DFT results

- amorphous Si2N2O with surface coverages of 1.7 nm⁻² for NH2, 3.4 nm⁻² for OH and 3.4 nm⁻² for NH, reaction O-H* + BCl3 → O-BCl2* + HCl, cell footprint 1.18 nm², gas pressure set to 10 Pa: transition-state theory on ωB97M-V//r2SCAN+rVV10 (remark: not checked against measurements; its edge-sharing tetrahedra may be unusually reactive; one patch of a glass that a learned potential made; the adsorbed by-product has given its proton to another atom; the slab has a lower form) Arrhenius activation energy of the gaseous product's desorption step, 250 °C 0.51 eV, base-10 logarithm of the product desorption rate constant in s⁻¹ at 250 °C 11.0
- amorphous WO3 with 4.1 × 10¹⁴ OH/cm² (model of W native oxide), reaction OH* + Hacac → acac* + H2O (Hacac = acetylacetone (enol)), cell footprint 1.46 nm², gas pressure set to 10 Pa: transition-state theory on ωB97M-V//r2SCAN+rVV10 (remark: not checked against measurements; one patch of a glass that a learned potential made; other bonds change too; with estimated vibrations) Arrhenius activation energy of the gaseous product's desorption step, 250 °C 0.40 eV, base-10 logarithm of the product desorption rate constant in s⁻¹ at 250 °C 12.6
- amorphous SiO2 with 4.1 OH per nm², carrying the product of O-H* + Ru(C6H6)(chd) → O-Ru(C6H6)(chd·H)*, reaction Ru(C6H6)(chd·H)* + H2 → RuH(C6H6)(chd·H)* + H* (with that H on an atom that held the fragment, and then RuC12H16 leaves to the gas), cell footprint 1.45 nm², gas pressure set to 10 Pa: transition-state theory on ωB97M-V//r2SCAN+rVV10 (remark: not checked against measurements; one patch of a glass that a learned potential made; the precursor's own reaction is doubtful; the reference surface relaxed to a lower form; the slab has a lower form; with estimated vibrations) Arrhenius activation energy of the gaseous product's desorption step, 250 °C 1.35 eV, base-10 logarithm of the product desorption rate constant in s⁻¹ at 250 °C 6.1
- a-HfO2 slab with 6.7 surface OH per nm², reaction C5H13O3Si* + H2 → C5H14O3Si + H* at a full inhibitor layer of trimethoxy(propyl)silane (bound by Si(nPr)(OMe)3 + H* → SiC5H13O2* + CH4O; 2.5 per nm²), cell footprint 1.19 nm², gas pressure set to 10 Pa: transition-state theory on HSE06-D3(BJ)//r2SCAN+rVV10 (remark: r2SCAN+rVV10 missed its lab check on layers' densities and losses; one patch of a glass that a learned potential made; the reference surface relaxed to a lower form; with estimated vibrations) Arrhenius activation energy of the gaseous product's desorption step, 250 °C 1.04 eV, base-10 logarithm of the product desorption rate constant in s⁻¹ at 250 °C 11.3
- a-TiO2 slab with 4.1 surface OH per nm², reaction O-H* + MoO2Cl2 → O-MoO2Cl* + HCl, cell footprint 1.46 nm², gas pressure set to 10 Pa: transition-state theory on rev-vdW-DF2//r2SCAN+rVV10 (remark: not checked against measurements; one patch of a glass that a learned potential made) Arrhenius activation energy of the gaseous product's desorption step, 250 °C 0.30 eV, base-10 logarithm of the product desorption rate constant in s⁻¹ at 250 °C 12.3
- Cu2O(100) with 5.6 bridging OH per 100 Å² (model for the native oxide on copper), reaction O-H* + Ta(NMe2)5 → O-Ta(NMe2)4* + HNMe2 (Ta(NMe2)5 = pentakis(dimethylamido)tantalum), cell footprint 1.43 nm², gas pressure set to 10 Pa: transition-state theory on rev-vdW-DF2//r2SCAN+rVV10 (remark: not checked against measurements) Arrhenius activation energy of the gaseous product's desorption step, 250 °C 0.62 eV, base-10 logarithm of the product desorption rate constant in s⁻¹ at 250 °C 12.9
- amorphous Si3N4 with 4.3×10¹⁴ cm⁻² NH2 and 4.3×10¹⁴ cm⁻² NH, reaction N-H* + MoO2(acac)2 → N-MoO2(acac)* + Hacac (MoO2(acac)2 = bis(acetylacetonato)dioxomolybdenum), cell footprint 2.33 nm², gas pressure set to 10 Pa: transition-state theory on HSE06-D3(BJ)//r2SCAN+rVV10 (remark: not checked against measurements; its edge-sharing tetrahedra may be unusually reactive; one patch of a glass that a learned potential made; the slab has a lower form) Arrhenius activation energy of the gaseous product's desorption step, 250 °C 0.56 eV, base-10 logarithm of the product desorption rate constant in s⁻¹ at 250 °C 12.9
- H–Si(110) (every top-layer Si singly H-terminated), reaction Si-H* + SiH3Cl → Si-Cl* + SiH4, cell footprint 1.25 nm², gas pressure set to 10 Pa: transition-state theory on r2SCAN+rVV10 (remark: not checked against measurements) Arrhenius activation energy of the gaseous product's desorption step, 250 °C 0.00 eV, log10 of the prefactor of desorption of the gaseous product in s⁻¹ at 250 °C 12.7, base-10 logarithm of the product desorption rate constant in s⁻¹ at 250 °C 12.6
- a-Ta2O5 slab with 4.7 surface OH per nm², reaction O-H* + Hf(NMe2)4 → O-Hf(NMe2)3* + HNMe2 (Hf(NMe2)4 = tetrakis(dimethylamido)hafnium) at a full inhibitor layer of trimethoxy(propyl)silane (bound by Si(nPr)(OMe)3 + H* → SiC5H13O2* + CH4O; 1.6 per nm²), less one molecule per cell,, cell footprint 1.27 nm², gas pressure set to 10 Pa: transition-state theory on optB88-vdW//r2SCAN+rVV10 (remark: not checked against measurements; one patch of a glass that a learned potential made; the slab has a lower form; with estimated vibrations) Arrhenius activation energy of the gaseous product's desorption step, 250 °C 0.76 eV, base-10 logarithm of the product desorption rate constant in s⁻¹ at 250 °C 11.0
- a-Al2O3 slab with 7.2 surface OH per nm², reaction [C2H5S2]* + MoO2Cl2 → Cl* + [C2H5S2]MoO2Cl at a full inhibitor layer of 1,2-ethanedithiol (bound by ethanedithiol + OH* → C2H5S2* + H2O; 2.7 per nm²), cell footprint 1.11 nm², gas pressure set to 10 Pa: transition-state theory on r2SCAN+rVV10 (remark: not checked against measurements; in the adsorbed product the ligand only bridges to the surface; one patch of a glass that a learned potential made; the separated products may be too high; the slab has a lower form; with estimated vibrations) Arrhenius activation energy of the gaseous product's desorption step, 400 °C 1.12 eV, log10 of the prefactor of desorption of the gaseous product in s⁻¹ at 400 °C 20.1, base-10 logarithm of the product desorption rate constant in s⁻¹ at 400 °C 11.7
- disordered RuO2 on Ru(0001) with an OH density of 3.8 nm⁻² (ruthenium native-oxide model), reaction O-H* + MoF6 → O-MoF5* + HF, cell footprint 1.57 nm², gas pressure set to 10 Pa: transition-state theory on optB88-vdW//r2SCAN+rVV10 (remark: not checked against measurements; its electronic state is in doubt; one patch of a glass that a learned potential made; the reference surface relaxed to a lower form) Arrhenius activation energy of the gaseous product's desorption step, 250 °C 0.59 eV, base-10 logarithm of the product desorption rate constant in s⁻¹ at 250 °C 10.2
- wurtzite CoO(0001) with 5.7 bridging OH per nm² (a model of native cobalt oxide), reaction Ru(EtCp)2 → C14H17Ru* + H* (by C-H scission, and then H2O leaves to the gas; Ru(EtCp)2 = bis(ethylcyclopentadienyl)ruthenium) at a full inhibitor layer of aniline (bound by aniline + OH* → C6H6N* + H2O; 3.6 per nm²), less one molecule per cell,, cell footprint 1.40 nm², gas pressure set to 10 Pa: transition-state theory on optB88-vdW//r2SCAN+rVV10 (remark: not checked against measurements; other bonds change too; the reference layer relaxed to a lower form; this method nearly closes the oxide's gap; with estimated vibrations) Arrhenius activation energy of the gaseous product's desorption step, 250 °C 1.03 eV, base-10 logarithm of the product desorption rate constant in s⁻¹ at 250 °C 7.2